Hg4Se3Te (space group R3m) by r2SCAN => wavenumber of the lowest-lying optical phonon at the Brillouin zone centre (negative if imaginary) 15.94 cm^-1
orthorhombic Zr₃MoSi₂ (space group #65) by r2SCAN => volume 18.0 Å³ per atom
trigonal NbTaSi₂C₄ (space group #156), -2.4% [11-20] uniaxial strain by HSEsol => average DOS within approximately ±0.2 eV of the Fermi level 0.278 states/eV per atom, elastic strain energy 7.672 meV per atom, uniaxial stress (tension positive) -8.914 GPa
orthorhombic Zn₂AlNO₂ (space group #36) by r2SCAN => conduction-band effective mass 0.27 m_e
NiSe6IBr (space group P1) by vdW-DF => E_f -0.17 eV atom⁻¹
monoclinic Zn₃Al₃SbAs₂Se₃ (space group #8) by r2SCAN => volume 23.9 Å³ per atom
monoclinic Cs₂RbKCl₃F (space group #6) by PBEsol => low-frequency dielectric constant 7.1
orthorhombic Mg₂Zn₂S₃Te (space group #38), external pressure of 4 GPa by r2SCAN => wavenumber of the lowest-lying optical phonon at the Brillouin zone centre (negative if imaginary) 46.24 cm^-1, average ε∞ 5.102, directionally averaged long-wavelength refractive index 2.259
orthorhombic Ag₂PbSiS₂Se₂ (space group #42) by PBEsol => wavenumber of the lowest-lying optical phonon at the Brillouin zone centre (negative if imaginary) 14.57 cm^-1
chalcopyrite ZnGeAs₂, -3% [100] uniaxial strain by r2SCAN => wavenumber of the lowest-lying optical phonon at the Brillouin zone centre (negative if imaginary) 73.53 cm^-1
AlGeS2 (space group R-3m) by PBEsol => E_f -0.60 eV atom⁻¹
tetragonal LiGaS₂ (space group #122), at the lattice parameters of LiInS₂ by r2SCAN => wavenumber of the lowest-lying optical phonon at the Brillouin zone centre (negative if imaginary) 125.2 cm^-1, average ε∞ 4.505, directionally averaged long-wavelength refractive index 2.123, optical anisotropy Δn (ne − no) 0.129
hexagonal CePt₅ (space group #191) by r2SCAN-L => magnetic moment per atom 0.11 μB per atom
rhombohedral V₂WTi₂ (space group #166) by SevenNet-l3i5 (machine-learned potential) => arithmetic mean of the Voigt and Reuss shear moduli 26.72 GPa, aggregate Young's modulus Y (VRH) 76.23 GPa, elastic constant C11 215.1 GPa, elastic constant C12 174.2 GPa, elastic constant C13 150.7 GPa, elastic constant C33 188.0 GPa
tetragonal ordered Mg₀.₄Zn₀.₆S (space group #119), at the lattice parameters of Mg₂Zn₃Se₅ by TM => computed VBM–CBM gap 2.06 eV
triclinic Ag₂Zn₂AlGaSe₆ (space group #1) by BEEF-vdW (remark: doubtful: the gap is so narrow that the bands may be inverted) => conduction-band effective mass 0.08 m_e
orthorhombic Rb₂Na₂TiSe₄ (space group #21) by r2SCAN+D3(BJ) (remark: doubtful) => conduction-band effective mass 2.07 m_e
tetragonal CaNbNO₂ (space group #99) by LDA => computed VBM–CBM gap 1.32 eV; vs observed: CaNbNO2 (perovskite, Pnma): band gap = 2.0 eV
cubic AgPbSb (space group #216) by PBEsol (remark: without LO-TO splitting) => highest optical phonon frequency at Γ 106 cm^-1
cubic Cs₂KCuF₆ (space group #225), (111) in-plane biaxial strain of -1.6% by HSE12 => magnetic moment per atom 0.20 μB per atom
orthorhombic ScAgGa (space group #44) by WC (remark: doubtful: it includes the strain energy of another functional's geometry) => E_f -0.50 eV atom⁻¹
orthorhombic CsNaAuBi (space group #40) by evGW0@PBEsol => computed VBM–CBM gap 0.95 eV
tetragonal TiW₄ (space group #87) by MACE-MPA-0 (machine-learned potential) => E_f -0.08 eV atom⁻¹
tetragonal Y₆Mg₂AlIn₃ (space group #107), at the lattice parameters of Y₆Zn₂AlIn₃ by r2SCAN-L => average DOS within approximately ±0.4 eV of the Fermi level 0.616 states/eV per atom